DFT results

When a surface Ga atom (bonded to 4 N, and to Al of the adsorbate; 1.2 Å below the adsorbate-free surface's top heavy atom) beside intact adsorbed AlCl3 on bare GaN(10-10) (coverage 1.01 per nm²) is calculated with r2SCAN ΔSCF on r2SCAN+rVV10 geometries (remark: its lab check passed, but had no case like this; at best metastable, as a reacted form is lower), the Ga 2p3/2 BE shift from the substrate signal is 0.22 eV, the initial-state component of the Ga 2p3/2 binding energy shift with respect to the substrate line is 0.28 eV and the Ga 2p3/2 core-level shift from the substrate line (final-state part only) is -0.06 eV.